Relaxed structures from a DFT study of P on Ge's site next to a vacancy of Ge in Ge (Fd-3m)

They can include metastable forms and reference structures, such as a clean host or a free molecule. Learned potentials proposed many of the starting structures, and made any amorphous part.

A periodic cell (Ge214P, net moment 1 μB), relaxed in HSE06:
215
Lattice="-16.9712 0.0001 0 -0.0001 16.9732 0 0 0 -16.9735" pbc="T T T"
Ge -16.269 0.7 -16.26
Ge -10.597 0.696 -16.252
Ge -13.433 3.525 -16.269
Ge -7.773 3.531 -16.253
Ge -2.121 3.521 -16.253
Ge -16.261 6.351 -16.283
Ge -10.602 6.361 -16.264
Ge -4.943 6.363 -16.251
Ge -13.427 9.189 -16.276
Ge -7.769 9.198 -16.261
Ge -2.111 9.206 -16.251
Ge -16.254 12.013 -16.277
Ge -10.594 12.025 -16.267
Ge -13.436 14.846 -16.266
Ge -4.941 0.689 -16.242
Ge -4.931 12.035 -16.24
Ge -7.723 14.846 -16.21
Ge -2.109 14.843 -16.247
Ge -14.844 4.946 -14.858
Ge -12.011 7.78 -14.852
Ge -0.703 7.758 -14.866
Ge -14.841 10.597 -14.861
Ge -12.013 13.435 -14.856
Ge -12.019 2.113 -14.846
Ge -6.355 2.111 -14.837
Ge -0.704 2.104 -14.828
Ge -9.188 4.948 -14.843
Ge -3.535 4.931 -14.833
Ge -6.357 7.784 -14.842
Ge -9.174 10.618 -14.846
Ge -3.522 10.627 -14.821
Ge -0.685 13.416 -14.85
Ge -6.265 13.452 -14.751
Ge -14.854 16.262 -14.848
Ge -9.166 16.261 -14.826
Ge -3.512 16.256 -14.814
Ge -16.24 9.151 -13.462
Ge -13.442 0.7 -13.433
Ge -7.732 0.686 -13.401
Ge -2.092 0.66 -13.383
Ge -16.263 3.536 -13.438
Ge -10.594 3.52 -13.431
Ge -4.942 3.505 -13.406
Ge -13.419 6.351 -13.441
Ge -7.77 6.364 -13.429
Ge -2.121 6.359 -13.437
Ge -10.592 9.197 -13.435
Ge -4.937 9.201 -13.425
Ge -13.425 12.013 -13.448
Ge -7.752 12.034 -13.42
Ge -2.088 12.036 -13.39
Ge -16.277 14.849 -13.424
Ge -10.603 14.848 -13.432
Ge -4.767 14.83 -13.263
Ge -0.671 10.559 -12.059
Ge -14.874 2.104 -12.027
Ge -9.177 2.104 -12.012
Ge -3.525 2.076 -11.981
Ge -12.014 4.936 -12.02
Ge -6.36 4.941 -12.015
Ge -0.709 4.946 -12.022
Ge -14.836 7.758 -12.027
Ge -9.175 7.791 -12.016
Ge -3.53 7.775 -12.017
Ge -12.014 10.607 -12.025
Ge -6.319 10.644 -12.009
Ge -14.852 13.416 -12.045
Ge -9.184 13.441 -12.015
Ge -12.026 16.257 -12.021
Ge -6.293 16.251 -11.963
Ge -0.803 16.102 -11.928
Ge -3.17 13.519 -11.732
Ge -16.319 0.66 -10.638
Ge -10.61 0.698 -10.606
Ge -13.449 3.521 -10.609
Ge -7.778 3.533 -10.6
Ge -2.125 3.535 -10.605
Ge -16.265 6.359 -10.61
Ge -10.607 6.373 -10.607
Ge -4.951 6.364 -10.605
Ge -13.451 9.206 -10.619
Ge -7.753 9.218 -10.601
Ge -2.117 9.198 -10.613
Ge -16.312 12.036 -10.642
Ge -10.605 12.027 -10.609
Ge -4.86 12.072 -10.601
Ge -13.456 14.843 -10.621
Ge -7.766 14.851 -10.598
Ge -4.912 0.683 -10.483
Ge -0.998 13.519 -9.559
Ge -12.037 2.106 -9.197
Ge -6.373 2.135 -9.157
Ge -0.749 2.076 -9.205
Ge -14.869 4.931 -9.195
Ge -9.205 4.946 -9.188
Ge -3.541 4.95 -9.189
Ge -12.033 7.791 -9.196
Ge -6.372 7.771 -9.19
Ge -0.713 7.775 -9.2
Ge -14.88 10.627 -9.208
Ge -9.176 10.63 -9.192
Ge -3.553 10.581 -9.177
Ge -12.03 13.442 -9.203
Ge -6.309 13.471 -9.197
P -3.483 16.22 -9.246
Ge -14.888 16.256 -9.218
Ge -9.191 16.264 -9.19
Ge -16.438 14.83 -7.963
Ge -2.129 12.071 -7.869
Ge -13.461 0.689 -7.789
Ge -7.8 0.72 -7.765
Ge -2.247 0.683 -7.817
Ge -16.296 3.505 -7.788
Ge -10.628 3.532 -7.779
Ge -4.97 3.565 -7.759
Ge -13.451 6.363 -7.787
Ge -7.798 6.369 -7.774
Ge -2.125 6.364 -7.779
Ge -16.277 9.201 -7.792
Ge -10.611 9.213 -7.786
Ge -4.963 9.172 -7.766
Ge -13.462 12.035 -7.799
Ge -7.747 12.051 -7.784
Ge -10.612 14.85 -7.783
Ge -4.913 14.97 -7.817
Ge -14.951 13.452 -6.465
Ge -14.865 2.111 -6.375
Ge -9.216 2.128 -6.354
Ge -3.573 2.136 -6.356
Ge -0.715 4.941 -6.37
Ge -12.036 4.953 -6.367
Ge -14.86 7.784 -6.373
Ge -9.206 7.793 -6.363
Ge -3.54 7.771 -6.357
Ge -12.037 10.623 -6.374
Ge -6.364 10.612 -6.366
Ge -0.721 10.643 -6.411
Ge -9.188 13.443 -6.371
Ge -3.533 13.471 -6.42
Ge -12.037 16.26 -6.374
Ge -6.371 16.295 -6.359
Ge -0.768 16.251 -6.436
Ge -6.383 4.97 -6.346
Ge -16.301 0.686 -4.997
Ge -13.449 3.531 -4.956
Ge -2.13 3.533 -4.951
Ge -16.273 6.364 -4.96
Ge -10.615 6.367 -4.952
Ge -13.441 9.198 -4.96
Ge -2.13 9.218 -4.976
Ge -16.281 12.034 -4.977
Ge -10.61 12.03 -4.96
Ge -4.946 12.051 -4.982
Ge -13.492 14.846 -5.006
Ge -7.775 14.856 -4.954
Ge -2.132 14.851 -4.964
Ge -10.625 0.702 -4.946
Ge -4.965 0.72 -4.929
Ge -7.79 3.537 -4.94
Ge -4.956 6.369 -4.932
Ge -7.783 9.203 -4.947
Ge -0.718 2.104 -3.552
Ge -0.714 7.791 -3.555
Ge -14.856 10.618 -3.555
Ge -3.538 10.63 -3.553
Ge -12.043 13.444 -3.565
Ge -14.876 16.261 -3.563
Ge -12.034 2.121 -3.534
Ge -6.376 2.128 -3.513
Ge -14.859 4.948 -3.541
Ge -3.542 4.946 -3.524
Ge -9.2 4.955 -3.529
Ge -12.027 7.782 -3.539
Ge -6.367 7.793 -3.524
Ge -9.196 10.617 -3.533
Ge -6.359 13.443 -3.542
Ge -0.715 13.441 -3.545
Ge -9.194 16.268 -3.535
Ge -3.54 16.264 -3.539
Ge -13.45 0.696 -2.132
Ge -7.783 0.702 -2.104
Ge -2.124 0.698 -2.119
Ge -16.271 3.52 -2.135
Ge -10.611 3.533 -2.118
Ge -4.95 3.532 -2.101
Ge -13.439 6.361 -2.127
Ge -7.777 6.367 -2.114
Ge -2.123 6.373 -2.122
Ge -16.266 9.197 -2.137
Ge -10.605 9.194 -2.124
Ge -4.944 9.213 -2.118
Ge -13.435 12.025 -2.135
Ge -7.77 12.03 -2.119
Ge -2.122 12.027 -2.124
Ge -16.269 14.848 -2.126
Ge -10.606 14.849 -2.123
Ge -4.946 14.85 -2.117
Ge -14.856 2.113 -0.71
Ge -9.195 2.121 -0.695
Ge -3.533 2.106 -0.692
Ge -12.023 4.949 -0.706
Ge -0.71 4.936 -0.715
Ge -6.363 4.953 -0.693
Ge -14.849 7.78 -0.718
Ge -9.19 7.782 -0.702
Ge -3.534 7.791 -0.696
Ge -12.015 10.612 -0.714
Ge -6.356 10.623 -0.692
Ge -0.705 10.607 -0.715
Ge -14.846 13.435 -0.716
Ge -9.164 13.444 -0.686
Ge -3.527 13.442 -0.699
Ge -12.022 16.264 -0.707
Ge -6.356 16.26 -0.692
Ge -0.71 16.257 -0.703

A periodic cell (Ge214P, charge -2, net moment 1 μB), relaxed in HSE06:
215
Lattice="-16.9712 0.0001 0 -0.0001 16.9732 0 0 0 -16.9735" pbc="T T T"
Ge -16.265 0.704 -16.251
Ge -10.599 0.699 -16.254
Ge -13.435 3.528 -16.267
Ge -7.77 3.529 -16.255
Ge -2.112 3.52 -16.253
Ge -16.263 6.358 -16.275
Ge -10.603 6.363 -16.263
Ge -4.942 6.361 -16.252
Ge -13.433 9.195 -16.269
Ge -7.771 9.198 -16.261
Ge -2.12 9.208 -16.251
Ge -16.268 12.03 -16.26
Ge -10.6 12.026 -16.265
Ge -13.444 14.856 -16.259
Ge -4.929 0.684 -16.239
Ge -4.936 12.032 -16.241
Ge -7.74 14.843 -16.228
Ge -2.112 14.846 -16.232
Ge -14.849 4.947 -14.852
Ge -12.016 7.782 -14.851
Ge -0.704 7.771 -14.857
Ge -14.847 10.607 -14.854
Ge -12.021 13.437 -14.853
Ge -12.023 2.112 -14.844
Ge -6.351 2.109 -14.841
Ge -0.72 2.096 -14.821
Ge -9.187 4.948 -14.845
Ge -3.532 4.929 -14.834
Ge -6.353 7.786 -14.842
Ge -9.179 10.619 -14.845
Ge -3.512 10.639 -14.816
Ge -0.684 13.437 -14.815
Ge -6.291 13.462 -14.779
Ge -14.873 16.245 -14.829
Ge -9.169 16.262 -14.83
Ge -3.508 16.267 -14.795
Ge -2.023 0.616 -13.353
Ge -13.451 0.704 -13.436
Ge -7.734 0.687 -13.402
Ge -16.261 3.527 -13.441
Ge -10.599 3.524 -13.433
Ge -4.932 3.496 -13.403
Ge -13.427 6.358 -13.439
Ge -7.769 6.363 -13.431
Ge -2.12 6.361 -13.434
Ge -16.259 9.18 -13.443
Ge -10.598 9.198 -13.434
Ge -4.94 9.209 -13.428
Ge -13.442 12.03 -13.434
Ge -7.753 12.03 -13.428
Ge -2.131 12.077 -13.369
Ge -16.333 14.92 -13.368
Ge -10.606 14.851 -13.432
Ge -4.793 14.797 -13.303
Ge -14.88 2.096 -12.01
Ge -9.18 2.106 -12.017
Ge -3.498 2.054 -12.006
Ge -12.018 4.94 -12.019
Ge -6.354 4.939 -12.019
Ge -0.707 4.94 -12.023
Ge -14.844 7.771 -12.026
Ge -9.182 7.785 -12.017
Ge -3.528 7.785 -12.018
Ge -12.022 10.612 -12.026
Ge -6.331 10.637 -12.001
Ge -0.687 10.608 -12.043
Ge -14.886 13.437 -12.046
Ge -9.183 13.44 -12.019
Ge -6.29 16.239 -11.988
Ge -12.036 16.258 -12.021
Ge -0.968 15.964 -11.763
Ge -3.195 13.61 -11.718
Ge -16.349 0.616 -10.707
Ge -4.856 12.079 -10.653
Ge -10.611 0.698 -10.61
Ge -13.449 3.521 -10.618
Ge -7.771 3.527 -10.604
Ge -2.122 3.52 -10.608
Ge -16.268 6.361 -10.61
Ge -10.607 6.367 -10.609
Ge -4.947 6.365 -10.608
Ge -13.451 9.208 -10.611
Ge -7.762 9.208 -10.609
Ge -2.119 9.215 -10.611
Ge -10.607 12.029 -10.609
Ge -16.333 12.077 -10.599
Ge -13.47 14.846 -10.618
Ge -7.759 14.849 -10.604
Ge -4.894 0.664 -10.505
Ge -1.013 13.61 -9.535
P -3.473 16.197 -9.257
Ge -12.036 2.11 -9.198
Ge -6.357 2.118 -9.174
Ge -0.724 2.054 -9.231
Ge -14.867 4.929 -9.198
Ge -9.196 4.944 -9.193
Ge -3.533 4.945 -9.197
Ge -12.03 7.787 -9.199
Ge -6.367 7.777 -9.192
Ge -0.713 7.785 -9.202
Ge -14.886 10.639 -9.218
Ge -9.177 10.627 -9.195
Ge -3.546 10.618 -9.184
Ge -12.036 13.444 -9.205
Ge -6.302 13.454 -9.215
Ge -14.907 16.268 -9.222
Ge -9.189 16.261 -9.196
Ge -2.078 12.079 -7.874
Ge -16.399 14.797 -7.937
Ge -13.463 0.684 -7.801
Ge -7.79 0.714 -7.772
Ge -2.226 0.664 -7.836
Ge -16.298 3.496 -7.798
Ge -10.621 3.53 -7.784
Ge -4.96 3.552 -7.769
Ge -13.451 6.361 -7.788
Ge -7.788 6.367 -7.779
Ge -2.122 6.365 -7.783
Ge -16.274 9.209 -7.789
Ge -10.609 9.209 -7.786
Ge -4.947 9.188 -7.782
Ge -13.461 12.033 -7.793
Ge -7.745 12.052 -7.79
Ge -10.613 14.849 -7.786
Ge -4.903 14.951 -7.826
Ge -14.861 2.11 -6.379
Ge -9.207 2.124 -6.361
Ge -3.555 2.119 -6.372
Ge -0.711 4.939 -6.376
Ge -12.032 4.95 -6.37
Ge -6.374 4.962 -6.355
Ge -14.86 7.786 -6.376
Ge -9.2 7.789 -6.367
Ge -3.538 7.777 -6.363
Ge -12.035 10.622 -6.376
Ge -6.359 10.612 -6.371
Ge -0.73 10.637 -6.399
Ge -9.187 13.44 -6.373
Ge -14.923 13.462 -6.438
Ge -3.515 13.454 -6.428
Ge -0.743 16.239 -6.439
Ge -12.036 16.263 -6.376
Ge -6.361 16.281 -6.369
Ge -16.299 0.687 -4.996
Ge -10.619 0.701 -4.952
Ge -13.447 3.529 -4.959
Ge -2.126 3.527 -4.958
Ge -16.27 6.363 -4.961
Ge -10.612 6.366 -4.954
Ge -13.441 9.198 -4.959
Ge -7.778 9.202 -4.952
Ge -2.121 9.208 -4.967
Ge -16.274 12.03 -4.976
Ge -10.609 12.028 -4.959
Ge -4.94 12.052 -4.985
Ge -13.474 14.843 -4.989
Ge -2.126 14.849 -4.97
Ge -7.772 14.854 -4.957
Ge -4.957 0.714 -4.939
Ge -7.784 3.535 -4.945
Ge -4.951 6.367 -4.941
Ge -14.857 10.619 -3.55
Ge -3.535 10.627 -3.553
Ge -12.035 13.444 -3.555
Ge -14.872 16.262 -3.56
Ge -12.03 2.119 -3.537
Ge -6.369 2.124 -3.522
Ge -0.713 2.106 -3.549
Ge -14.857 4.948 -3.542
Ge -3.537 4.944 -3.533
Ge -9.196 4.953 -3.533
Ge -12.026 7.782 -3.54
Ge -6.363 7.789 -3.53
Ge -0.713 7.785 -3.547
Ge -9.194 10.615 -3.536
Ge -6.356 13.44 -3.542
Ge -0.711 13.44 -3.546
Ge -9.191 16.266 -3.539
Ge -3.534 16.261 -3.541
Ge -13.448 0.699 -2.13
Ge -7.777 0.701 -2.11
Ge -2.12 0.698 -2.117
Ge -16.268 3.525 -2.13
Ge -10.61 3.532 -2.119
Ge -4.946 3.53 -2.108
Ge -13.439 6.363 -2.126
Ge -7.775 6.366 -2.117
Ge -2.121 6.367 -2.122
Ge -16.267 9.198 -2.131
Ge -10.606 9.195 -2.123
Ge -4.944 9.209 -2.12
Ge -13.437 12.026 -2.129
Ge -7.771 12.028 -2.12
Ge -2.121 12.029 -2.122
Ge -4.944 14.849 -2.116
Ge -16.27 14.851 -2.123
Ge -10.605 14.85 -2.124
Ge -14.857 2.112 -0.706
Ge -9.192 2.119 -0.699
Ge -3.532 2.109 -0.693
Ge -12.023 4.949 -0.706
Ge -0.711 4.94 -0.71
Ge -6.36 4.95 -0.697
Ge -14.851 7.782 -0.713
Ge -9.19 7.782 -0.703
Ge -3.531 7.787 -0.699
Ge -12.019 10.613 -0.71
Ge -6.354 10.621 -0.694
Ge -0.705 10.612 -0.706
Ge -14.849 13.437 -0.707
Ge -9.175 13.444 -0.694
Ge -3.525 13.444 -0.693
Ge -12.023 16.262 -0.706
Ge -6.353 16.263 -0.692
Ge -0.71 16.258 -0.693

A periodic cell (Ge214P, charge -2, net moment 1 μB), relaxed in HSE06:
215
Lattice="-16.9712 0.0001 0 -0.0001 16.9732 0 0 0 -16.9735" pbc="T T T"
Ge -4.898 6.411 -16.368
Ge -16.269 0.709 -16.266
Ge -10.605 0.708 -16.266
Ge -4.944 0.704 -16.266
Ge -7.77 3.545 -16.27
Ge -13.461 3.563 -16.259
Ge -2.124 3.553 -16.266
Ge -10.611 6.373 -16.265
Ge -13.469 9.201 -16.26
Ge -7.759 9.193 -16.268
Ge -16.334 11.957 -16.309
Ge -10.607 12.017 -16.266
Ge -13.447 14.84 -16.269
Ge -7.752 14.826 -16.263
Ge -2.115 14.822 -16.263
Ge -16.371 6.488 -16.193
Ge -4.827 11.928 -16.215
Ge -0.989 8.102 -15.077
Ge -3.198 10.363 -15.095
Ge -12.027 2.136 -14.857
Ge -6.354 2.13 -14.856
Ge -0.709 2.131 -14.854
Ge -14.9 4.999 -14.871
Ge -9.184 4.962 -14.856
Ge -3.506 5.016 -14.869
Ge -12.035 7.789 -14.857
Ge -6.296 7.804 -14.877
Ge -9.183 10.605 -14.856
Ge -12.022 13.436 -14.851
Ge -6.313 13.388 -14.875
Ge -14.847 16.269 -14.851
Ge -9.179 16.257 -14.858
Ge -3.526 16.255 -14.859
Ge -14.886 10.62 -14.841
Ge -0.686 13.415 -14.843
Ge -4.935 3.573 -13.469
Ge -7.739 6.38 -13.47
Ge -2.049 6.459 -13.511
Ge -16.333 9.153 -13.503
Ge -4.828 9.245 -13.532
Ge -2.135 11.958 -13.502
Ge -13.433 0.714 -13.44
Ge -7.769 0.707 -13.444
Ge -2.12 0.708 -13.443
Ge -10.604 3.545 -13.443
Ge -16.268 3.554 -13.44
Ge -13.455 6.374 -13.444
Ge -10.607 9.194 -13.444
Ge -13.442 12.017 -13.444
Ge -7.754 12.014 -13.446
Ge -10.599 14.849 -13.441
Ge -4.938 14.831 -13.448
Ge -16.264 14.853 -13.44
Ge -0.725 4.98 -12.053
Ge -14.879 7.802 -12.051
Ge -3.527 7.774 -12.059
Ge -6.313 10.585 -12.072
Ge -3.511 13.403 -12.057
Ge -14.853 2.13 -12.029
Ge -9.19 2.123 -12.03
Ge -3.533 2.14 -12.042
Ge -12.028 4.961 -12.034
Ge -6.354 4.96 -12.031
Ge -9.173 7.782 -12.043
Ge -12.022 10.609 -12.025
Ge -0.686 10.618 -12.045
Ge -14.847 13.439 -12.022
Ge -9.18 13.429 -12.032
Ge -12.018 16.266 -12.026
Ge -6.353 16.256 -12.035
Ge -0.704 16.268 -12.023
Ge -16.265 0.715 -10.608
Ge -10.605 0.709 -10.612
Ge -4.943 0.708 -10.624
Ge -13.438 3.544 -10.611
Ge -7.773 3.54 -10.619
Ge -2.116 3.552 -10.623
Ge -16.269 6.372 -10.625
Ge -10.604 6.372 -10.623
Ge -4.937 6.378 -10.621
Ge -13.447 9.192 -10.62
Ge -7.752 9.198 -10.634
Ge -2.115 9.198 -10.638
Ge -16.264 12.021 -10.607
Ge -10.599 12.019 -10.612
Ge -4.938 12.013 -10.629
Ge -7.771 14.847 -10.614
Ge -2.12 14.836 -10.624
Ge -13.433 14.852 -10.609
Ge -12.024 2.124 -9.197
Ge -6.361 2.118 -9.204
Ge -0.711 2.132 -9.196
Ge -14.858 4.961 -9.198
Ge -9.195 4.953 -9.203
Ge -3.534 4.955 -9.201
Ge -12.026 7.784 -9.199
Ge -6.359 7.78 -9.201
Ge -0.711 7.787 -9.205
Ge -14.847 10.61 -9.191
Ge -9.179 10.602 -9.203
Ge -3.526 10.602 -9.205
Ge -12.017 13.434 -9.195
Ge -6.353 13.425 -9.204
Ge -0.704 13.438 -9.192
Ge -14.851 16.267 -9.193
Ge -9.189 16.262 -9.198
Ge -3.53 16.258 -9.202
Ge -13.438 0.71 -7.777
Ge -7.775 0.704 -7.783
Ge -2.121 0.707 -7.78
Ge -16.269 3.546 -7.775
Ge -10.61 3.54 -7.782
Ge -4.948 3.534 -7.788
Ge -13.449 6.373 -7.774
Ge -7.782 6.368 -7.788
Ge -2.121 6.371 -7.783
Ge -16.269 9.195 -7.778
Ge -10.606 9.195 -7.779
Ge -4.944 9.195 -7.783
Ge -13.432 12.021 -7.773
Ge -7.769 12.017 -7.78
Ge -2.12 12.017 -7.779
Ge -10.605 14.849 -7.779
Ge -4.943 14.837 -7.779
Ge -16.265 14.853 -7.773
Ge -14.856 2.126 -6.362
Ge -9.196 2.119 -6.369
Ge -3.537 2.124 -6.363
Ge -6.371 4.945 -6.378
Ge -12.03 4.954 -6.365
Ge -0.711 4.963 -6.354
Ge -9.192 7.779 -6.361
Ge -3.533 7.783 -6.361
Ge -12.027 10.603 -6.352
Ge -6.354 10.605 -6.357
Ge -0.709 10.607 -6.356
Ge -14.853 13.432 -6.357
Ge -9.19 13.43 -6.364
Ge -12.024 16.263 -6.363
Ge -6.361 16.256 -6.369
Ge -0.711 16.264 -6.356
Ge -14.869 7.783 -6.344
Ge -3.533 13.419 -6.347
Ge -4.948 0.699 -4.953
Ge -7.783 3.534 -4.953
Ge -4.958 6.357 -4.965
Ge -16.269 0.712 -4.941
Ge -10.61 0.705 -4.948
Ge -13.446 3.544 -4.944
Ge -2.125 3.545 -4.942
Ge -16.298 6.383 -4.91
Ge -10.619 6.37 -4.948
Ge -13.461 9.202 -4.925
Ge -7.77 9.191 -4.943
Ge -2.124 9.194 -4.934
Ge -16.267 12.02 -4.934
Ge -10.604 12.018 -4.942
Ge -4.935 11.991 -4.914
Ge -13.438 14.849 -4.943
Ge -7.774 14.841 -4.947
Ge -2.116 14.837 -4.935
Ge -12.03 2.122 -3.533
Ge -6.371 2.109 -3.542
Ge -0.711 2.133 -3.524
Ge -9.206 4.947 -3.54
Ge -14.86 4.963 -3.524
Ge -3.555 4.956 -3.531
Ge -12.035 7.783 -3.526
Ge -6.358 7.762 -3.532
Ge -0.732 7.811 -3.467
Ge -14.9 10.59 -3.489
Ge -9.184 10.604 -3.525
Ge -3.506 10.592 -3.471
Ge -12.028 13.427 -3.527
Ge -6.354 13.429 -3.528
Ge -0.725 13.407 -3.507
Ge -14.858 16.262 -3.527
Ge -9.195 16.257 -3.534
Ge -3.534 16.259 -3.532
Ge -13.449 0.713 -2.114
Ge -7.781 0.7 -2.119
Ge -2.121 0.704 -2.116
Ge -10.619 3.539 -2.117
Ge -4.958 3.522 -2.13
Ge -16.298 3.578 -2.104
Ge -13.461 6.385 -2.102
Ge -7.79 6.358 -2.129
Ge -2.225 6.415 -2.072
Ge -4.898 9.093 -2.076
Ge -10.611 9.195 -2.115
Ge -13.455 12.017 -2.114
Ge -7.739 11.991 -2.107
Ge -16.269 14.836 -2.116
Ge -10.603 14.838 -2.115
Ge -4.937 14.839 -2.109
Ge -16.371 9.269 -2
Ge -2.048 11.949 -2.028
Ge -14.869 2.144 -0.704
Ge -9.192 2.126 -0.708
Ge -3.533 2.126 -0.704
Ge -12.035 4.961 -0.704
Ge -6.358 4.955 -0.725
Ge -0.733 5.02 -0.676
Ge -14.904 7.792 -0.696
Ge -9.188 7.783 -0.704
Ge -12.035 10.603 -0.698
Ge -6.296 10.583 -0.683
Ge -14.879 13.41 -0.685
Ge -9.173 13.417 -0.705
Ge -3.526 13.401 -0.713
Ge -12.026 16.262 -0.703
Ge -6.359 16.259 -0.707
Ge -0.711 16.255 -0.7
P -3.471 7.848 -0.639
Ge -0.989 10.382 -0.386
